{"formula": "atomic H on Cp-precovered Ru(0001) (2.5 Cp/nm²)", "case": "simulation cell of 1.59 nm² in the surface plane", "xc": "optB88-vdW//rev-vdW-DF2", "remark": "the same calculation in rev-vdW-DF2 missed its lab check on clean surfaces; the clean surface's cell may differ in width", "coverage-induced change in adsorption energy from the clean surface (positive if weaker) [eV]": -0.11}
{"formula": "Al(CH3CH(CH2)CH3)3 adsorbed on Al-terminated θ-CuAl2(001) precovered with 2.7 CH3CH(CH2)CH3 per nm²", "case": "simulation cell of 1.83 nm² in the surface plane", "xc": "optB88-vdW//rev-vdW-DF2", "remark": "the same calculation in rev-vdW-DF2 missed its lab check on clean surfaces; the layer rearranges into a higher form than its reference, and a lower one may exist; it may split as it lands; an adsorbed state may be short-lived; the search may have missed a lower arrangement of the layer", "coverage-induced change in adsorption energy from the clean surface (positive if weaker) [eV]": -0.10}
{"formula": "atomic O adsorbed on Mo(110) precovered with 1.1 PhEt per nm²", "case": "1.75 nm² cell, PhEt: ethylbenzene", "xc": "optB88-vdW//rev-vdW-DF2", "remark": "the same calculation in rev-vdW-DF2 missed its lab check on clean surfaces; the clean surface's cell may differ in width", "coverage-induced change in adsorption energy from the clean surface (positive if weaker) [eV]": -0.03}
{"formula": "NH2 adsorbed on Rh(111) precovered with 1.9 (EtCp) per nm²", "case": "1.57 nm² cell", "xc": "RPBE//rev-vdW-DF2", "remark": "the same calculation in rev-vdW-DF2 missed its lab check on clean surfaces; the clean surface's cell may differ in width", "coverage-induced change in adsorption energy from the clean surface (positive if weaker) [eV]": 0.29}